DFT results

Formula & Space group & System & Theory & Energy of formation [eV] \\
\hline
CsRb2MgBr5 & Immm & neutral Rb-on-Cs antisite, 36-atom cell, from the pure elements & PET-OMat-S (machine-learned potential) & 0.23 \\